DFT results

## Cu6InAl (P-6m2, No. 187)
rMS-RPBEl results
E_form: -0.09 eV atom⁻¹

## VRuCo2 (P4/mmm, No. 123)
DFT-PBEsol results
E_form: -0.17 eV atom⁻¹